Computed values

[r²SCAN] amorphous InGaZnO4 cooled from the melt at 270 K/ps, Ga atom (bonded to 4 O; 2.32 Å from the defect) at interstitial H (charge +1; as a hydroxyl; nearest metals Ga at 2.3 Å, Zn at 2.5 Å, Zn at 2.6 Å, Ga at 2.6 Å and Zn at 2.8 Å) (remark: not checked against measurements; a learned potential made the glass; includes a lasting rearrangement of the glass; without the cell's charged background, about 0.2 eV higher per unit of positive charge; with the core hole its sign may differ): initial-state Ga 1s core-level binding energy shift relative to the Ga average in the defect-free film = 0.34 eV, Ga 1s binding energy shift without final-state effects, relative to the same atom in the absence of the defect = 0.27 eV